First-principles data

With PET-OMat-S (machine-learned potential), we obtain for Ga6CuIr (space group P-6m2, no. 187) a mean atomic volume of 17 A^3/atom.